Computed values

1. gas-phase reaction CoCp(C2H4)2 + H2 → CoH(C2H4)2 + CpH: transition-state theory on r²SCAN-D4//PBE0-D3(BJ) (remark: not checked against measurements; the products need a change of spin; oxidative addition wasn't searched) log10 k_eff (s⁻¹) per molecule at 100 Pa co-reactant pressure and 200 °C -16.4, log10 k_eff (s⁻¹) per molecule at 100 Pa co-reactant pressure and 300 °C -12.7, log10 k_eff (s⁻¹) per molecule at 100 Pa co-reactant pressure and 400 °C -10.1
2. antipolar o-Hf0.5Zr0.5O2 (Pbca) with 9.38% Mn cation substitution compensated by 4.69% vacancies on the O sublattice, σ = 0, single SQS configuration, Zr15Hf14Mn3O61: r2SCAN meta-GGA (remark: not checked against measurements) ΔE vs. Pca2_1 -13.3 meV per formula unit